Calculated properties

crystal  symmetry  theory  remark  formation energy [eV per atom]
Nb5CoZn4  P4/mmm  PET-OMat-S (machine-learned potential)  -  -0.06
HfZrSiO6  No. 156  PBEsol  -  -2.93
TiTe  P-6m2  MACE-MPA-0 (machine-learned potential)  -  -0.60
LiP2VS6  No. 13  MACE-MPA-0 (machine-learned potential)  not the ground state; doubtful: it includes the strain energy of another functional's geometry  -0.57
CdPbSSe  No. 160  LDA  -  -0.54
Y3Os2Au  No. 123  HSE06  -  -0.41
BAlPSb  Fmm2  PET-OMat-S (machine-learned potential)  -  0.06
Fe7Pb  I4/mmm  r2SCAN  -  0.18
MnFe3  No. 194  PET-OMat-S (machine-learned potential)  -  0.02
PdAg4Zn4  No. 139  HSE06  -  -0.17
Zr6RuSi2  No. 189  r2SCAN  -  -0.61
FeSb2O6  No. 163  PBEsol  -  -1.36